Calculations on LaTaN3 (lanthanum tantalum nitride) (space group #8) (temperature: 300 K) with r2SCAN yield a lattice thermal conductivity along the a axis of 5.8 W m⁻¹ K⁻¹, a LTC along the b-axis of 10 W m⁻¹ K⁻¹ and a phonon thermal conductivity parallel to c of 5.2 W m⁻¹ K⁻¹.